DFT results

## hexagonal VW5N6 (space group P-6m2), neutral vacant W site (Va_W) (site 3 of 3), 48-atom supercell
HSE results
density of states within about 0.4 eV of the Fermi energy: 0.309 states/eV per atom

## tetragonal Al5PSb4 (space group I-4)
SevenNet-0 (machine-learned potential) results
remark: without LO-TO splitting
ω_max(Γ): 344 cm⁻¹